* monoclinic ZrO2 [P21/c], Cl on O's site next to Sc on Zr's site, in its lowest form at each charge: DD-r2SCAN (remark: its two charges lie on unlike sites or axes; not checked against measurements) transition level above valence band (+2/0) 1.18 eV, pressure coefficient of the transition level's height above the valence band (+2/0) -5 meV/GPa, pressure coefficient of the transition level's depth below the conduction band (+2/0) 7 meV/GPa
* Ta2N [P-31m], interstitial Cr: PBEsol on r2SCAN geometries (remark: not checked against measurements; it pushes an atom of N off its site) solution energy (against bulk Cr) 6.30 eV
* gas-phase proton-transfer reaction TiBr3F + HF → TiBr2F2 + HBr: PBE0-D3(BJ)//ωB97X-D3(BJ) (remark: the same calculation in ωB97M-V missed its lab check on transition metals' reaction enthalpies) reaction enthalpy at 298 K -19.9 kJ/mol
* cubic diamond (carbon), interstitial carbon adjacent to silicon on a lattice site, charge +1, C1 but nearly Cs symmetry, local vibrational mode: the highest of 3, mainly a stretch of C-C: PBEsol at r2SCAN's lattice harmonic wavenumber 1876 cm-1
* Si vacancy with added 3 H near the interface of Si4O5N2 on Si(001), at a depth of 3.4 Å in the Si from interface 1: r2SCAN (remark: one site in one model; a nearby site is lower; a lower state of another sort isn't counted; a broken-symmetry spin state; not checked against measurements) binding energy (positive if bound) relative to 3 separate atoms of interstitial H 5.5 Å into the Si (Fermi level at the VBM of Si) 5.31 eV, binding energy (positive if bound) relative to 3 separate atoms of interstitial H 5.5 Å into the Si (Fermi level at mid-gap of Si) 6.44 eV
* a-In–Ga–Zn–O with cation ratio In:Ga:Zn = 2:3:1, Zn atom (bonded to 4 O at 1.89 to 2.14 Å), quenched structure 8, no defects: LAK on r2SCAN geometries (remark: such values missed their lab check; a learned potential made the glass) quadrupole coupling C_Q of ⁶⁷Zn 26.8 MHz
* MoCl4 on Si-terminated tetragonal MoSi2(112) with 8.1 preadsorbed Cl atoms per nm², slab cell with a surface area of 1.24 nm²: RPBE//rev-vdW-DF2 (remark: the same calculation in rev-vdW-DF2 missed its lab check on clean surfaces; the surface itself rearranges; the layer has a lower arrangement that the search missed; may include a further rebuilding of the surface) adsorption energy (negative if bound) 0.20 eV
* amorphous Ga-Zn oxide (Ga:Zn = 5:1), Ga atom (bonded to 4 O; 3.58 Å from the defect) at interstitial H (charge -1; as a hydroxyl; nearest metals Ga at 2.3 Å, Ga at 2.5 Å, Ga at 2.6 Å, Zn at 2.7 Å and Ga at 2.9 Å): HSE06 on r2SCAN geometries (remark: such values missed their lab check; a learned potential made the glass; metals trap two of the electrons; the sign means little, as η is near 1) quadrupole coupling C_Q of ⁷¹Ga -18.7 MHz
* α-quartz silicon(IV) oxide [P3_221], interstitial iridium atom, charge 0, spin 1/2, about C1 symmetry, nucleus: Ir with 2 O at 1.97 to 2.11 Å and 1 Si at 2.25 Å, part of the defect and with the most spin: PBEsol on HSE06 geometries net spin on the atom (in its Voronoi cell) 0.830 electrons
* a single Pt adatom on Pt(111) under 3% of biaxial tension: RPBE (remark: the same calculation in r2SCAN+rVV10 missed its lab check on metal adatoms; the program warned about an electronic state) adsorption energy from the free atom (negative if bound) -4.233 eV
* isolated Lu⁰–Lu⁰ atom pair, lowest-energy state found, zero impact parameter, as a function of c.m. collision energy: scalar-relativistic r2SCAN (remark: not checked against measurements) distance of closest approach (at 1 eV) 2.172 Å, distance of closest approach (at 3 eV) 1.991 Å, distance of closest approach (at 10 eV) 1.717 Å, distance of closest approach (at 30 eV) 1.459 Å, distance of closest approach (at 100 eV) 1.191 Å, distance of closest approach (at 300 eV) 0.966 Å
* aqueous AlCl2(H2O)-OAl(OH)2(H2O) + OH⁻ reaction (Al–O cleavage, Al2O3 cluster model), 3 additional explicit water molecules, 1 M etchant, hydrolysis: r2SCAN-D4/SMD//B3LYP-D4 (remark: this method missed its lab check; the metal has fewer neighbors than in many solids, so may react far more easily than its film; the metal may hold too few waters; ωB97M-V's barriers on metals are below measured ones; forms with a further bridge, which can be much lower, were left out) Gibbs energy barrier at 25 °C (largest rise from the reactants or any minimum reached first) 23.1 kJ/mol, log10 of the Eyring rate per bond in s⁻¹ (25 °C, 1 mol/L of etchant) 8.8
* W replacing Co at the coincident-site interface formed by Si-terminated CoSi2(111) and Ta-terminated WC-type TaN(0001), Co-site substitutional solute 1.5 Å off the interface plane, 1 solute per 0.86 nm², 7:12 surface-cell ratio, 10.9° in-plane rotation, TaN under -2.2% and -2.2% strain: r2SCAN (remark: not checked against measurements; an idealized interface, with no sites tried inside the TaN) segregation energy from its most stable form, off the lattice sites beside an empty Co site, in bulk CoSi2 (negative if bound) -1.73 eV
* ordered AlSb0.75As0.25 [P-43m], erbium replacing aluminum, chemically ordered alloy: HSE06 only stable charge 0.00 e
* zinc blende GaN co-doped with 8.33% Zn and 8.33% Sn on the cation sites, fully relaxed Ga40Zn4Sn4N48 supercell, one special quasi-random structure: HSE06 on r2SCAN+rVV10 geometries (remark: this method missed its lab check) computed band gap (counting any defect levels) 2.10 eV
* silicon (100) surface (2×1) whose dimers each carry one hydrogen atom and one OH group, with all the groups on the same side of the row, O atom (in C3HCoNO4; bonded to C; accepting an H bond from O; one of 3 alike) of reacted Co(CO)3(NO) (turned into C3HCoNO4 (with H from the slab, on Si)), adsorbed at a surface density of 0.85 × 10¹⁴ per cm²: r2SCAN on r2SCAN+rVV10 geometries (remark: the surface is metastable, as it has a lower form; other products may be lower) Bader charge of O (ground state) -1.18 e, Bader charge of O (with the core hole, counting its charge) -0.70 e, adsorbate's gain of Bader electrons with the core hole (which overstates the charge transfer) 0.34, range of the initial-state O 1s shifts over the like atoms (highest less lowest) 0.19 eV
* β-Si3N4(0001) with 6.0 OH and 6.0 NH per nm², ordered monolayer of the aminosilane C10H16F9NSi (O-H* + R-SiMe2(NMe2) → O-SiMe2R* + HNMe2, R = 1H,1H,2H,2H-perfluorohexyl), 2 molecules per nm², 1 per cell: rev-vdW-DF2 (remark: not checked against measurements; the uncoated surface has a lower, rebuilt form) reaction energy per molecule (from the uncoated surface and the gas, negative if favourable) -1.17 eV, reaction energy per area (from the uncoated surface and the gas, negative if favourable) -2.3 eV/nm²
* zincblende gallium monoarsenide [F-43m], interstitial nitrogen atom, charge 0, C2v symmetry, local vibrational mode: the highest of 3, mainly a stretch of As-N: HSE06 at r2SCAN's lattice harmonic wavenumber (64-site cell, one k-point) 780 cm-1
* Ti_Ni substitutional defect in amorphous Ni55W45, averaged over sites: PBEsol on r2SCAN geometries (remark: not checked against measurements; a learned potential made the glass; only 2 sites gave a value; sites were chosen for an easy hop of the host's atom) binding energy to a neighbouring Ni vacancy (positive if they attract) 0.00 eV
* Ru2Al3 [I4/mmm], rhenium diffusion by exchange with a vacancy, substituting for Al, as a complex with a vacant Al site: RPBE on r2SCAN geometries (remark: the same calculation in r2SCAN missed its lab check) activation energy of diffusion at a fixed vacancy concentration 0.68 eV
* interstitial-type O defect near the boundary of non-crystalline ZrO2 on non-crystalline Al2O3, depth of 5.1 Å in amorphous Al2O3 from interface 2, 2 O neighbor(s) in charge state +2, 3 Al neighbor(s) in charge state -2: r2SCAN (remark: one site in one model; a metastable level in HSE06; the glass itself may hold the carrier; its depth differs with its charge; the same calculation in HSE06 missed its lab check) transition level above valence band of amorphous ZrO2 (+2/+1) 0.44 eV
* polar orthorhombic (Pca21) ZrO2 with Al on 6.25% of the cation sites and Cl on 3.12% of the anion sites, zero external stress, one Zr30Al2O62Cl2 SQS supercell, one domain, index 1 for the long axis and 3 for the polar axis, pointing along P relative to fluorite: LDA (remark: not checked against measurements) piezoelectric constant e33 -2.08 C/m², piezoelectric constant e31 -1.89 C/m², piezoelectric constant e32 -2.24 C/m², piezoelectric constant e15 -0.30 C/m², piezoelectric constant e24 0.69 C/m²
* gaseous Fe(CO)3(PF3), name: tricarbonyl(trifluorophosphine)iron: ωB97M-V//ωB97X-D3(BJ) (remark: not checked against measurements) anion vertical detachment energy 2.98 eV
* encounter complex of the gas-phase oxidative addition Rh(Me-amd)(CO)2 + SiH2Cl2 -> RhH(Me-amd)(SiHCl2)(CO)2, singlet; Me-amd: N,N'-dimethylacetamidinate: ωB97X-D3(BJ) Si-H distance (bond that the reaction breaks) 1.47 Å, Si-H Mayer bond order (bond that the reaction breaks) 0.93, Rh-Si distance (bond that the reaction forms) 3.56 Å, Rh-Si Mayer bond order (bond that the reaction forms) 0.03, Rh-H distance (bond that the reaction forms) 2.93 Å, Rh-H Mayer bond order (bond that the reaction forms) 0.00
* the second transition state in the aqueous cleavage of the Si-C bond of Si(OH)3-CF3 (a cluster model of a low-k film, as made or after a plasma) by OH⁻, 3 further explicit waters, etchant at 1 mol/L, associative path; at this point: Si-C breaks and H transfer: ωB97M-V/SMD//B3LYP-D4 Si-C Wiberg bond order (bond to the leaving group) 0.17, intrinsic atomic orbital charge on the central Si 1.88 e, intrinsic atomic orbital charge on the leaving C 0.36 e
* amorphous phase of TeO2, reaction Te-O + H2O → Te-OH + H-O of one molecule with one Te-O bond, breaking one 2.13 Å bond, chosen for its low saddle-point energy, between an attacked Te with 4 O ligands and a leaving O linking 2 Te at an angle of 112°: r2SCAN+rVV10 (remark: barely checked against measurements; a learned potential made the glass; other bonds change too; probably about 0.2 eV too low, to judge by coupled cluster on molecules; includes the molecule's move from another atom, where it may react more easily; a higher saddle may lie on the way) activation barrier (from the molecule's lowest state beside the bond) 0.66 eV
* 6-atom Al cluster on the clean buckled-dimer Ge(100)-p(2×2) surface, putative global minimum, unreacted with the surface: r2SCAN+rVV10 (remark: this method missed its lab check; may include a change of the surface itself; the intact adatom is only metastable; a larger cell may hold a lower, longer shape; the flat form isn't level) binding energy per atom against isolated adatoms (positive if bound) 0.47 eV
* Si–Si bond scission by OH⁻ in water for the silicon model cluster Si(SiH3)(OH)2–SiH3, with 2 extra explicit water molecules and 1 M etchant, via an associative route: PBE0-D3(BJ)/SMD//B3LYP-D4 (remark: this method missed its lab check) Gibbs energy of the reactant complex relative to the separated reactants (25 °C) -26.9 kJ/mol, Gibbs energy of the first transition state relative to the separated reactants (Si-O forms, 25 °C) 24.6 kJ/mol, Gibbs energy of the first intermediate relative to the separated reactants (adduct, 25 °C) 7.5 kJ/mol, Gibbs energy of the second transition state relative to the separated reactants (Si-Si breaks, 25 °C) 9.8 kJ/mol, Gibbs energy of the second intermediate relative to the separated reactants (with the bond broken and a new group on the center, 25 °C) -22.7 kJ/mol, Gibbs energy of the third transition state relative to the separated reactants (H transfer, 25 °C) -25.1 kJ/mol
* gaseous thd, name: the neutral radical of the 2,2,6,6-tetramethyl-3,5-heptanedionato ligand: G0W0@ωB97X-D3(BJ)//ωB97X-D3(BJ) (remark: not checked against measurements) binding energy of occupied level 19 (counted from the highest, with levels of like energy grouped) 15.6 eV, binding energy of occupied level 20 (counted from the highest, with levels of like energy grouped) 16.3 eV, binding energy of occupied level 21 (counted from the highest, with levels of like energy grouped) 16.7 eV, binding energy of occupied level 22 (counted from the highest, with levels of like energy grouped) 17.1 eV, binding energy of occupied level 23 (counted from the highest, with levels of like energy grouped) 18.1 eV, binding energy of occupied level 24 (counted from the highest, with levels of like energy grouped) 19.8 eV
* zirconium disilicide (ZrSi2) [Cmcm], magnesium replacing zirconium, chemical potentials bounded by the elemental phases or spontaneous vacancy formation, competing compounds not considered: optB86b-vdW on r2SCAN geometries (remark: not checked against measurements) solution energy (Zr-rich, Mg from bulk Mg) 2.76 eV, solution energy (Si-rich, Mg from bulk Mg) 0.75 eV
* bare Si0.5Ge0.5(100), with buckled dimers (p(2×2)), C atom (bonded to O and 2 C, and to Ge of the surface) of intact adsorbed acetylacetone (enol), coverage 0.82 per nm²: HSE06 ΔSCF on r2SCAN+rVV10 geometries (remark: not checked against measurements; one random arrangement of the alloy) core-level C 1s binding-energy shift (relative to C bonded to O and 2 C in gaseous Hacac, 1.25, 1.43 and 1.50 Å from its heavy neighbours) -2.56 eV
* transition state for the gas-phase protolysis reaction Sn(CH3O)(CH3)3 + CH3OH → Sn(CH3O)2(CH3)2 + CH4, S = 0 pathway: ωB97X-D3(BJ) Sn-C distance (breaking bond) 2.50 Å, Sn-C Mayer bond order (breaking bond) 0.56, H-O distance (breaking bond) 1.14 Å, H-O Mayer bond order (breaking bond) 0.53, Sn-O distance (forming bond) 2.17 Å, Sn-O Mayer bond order (forming bond) 0.45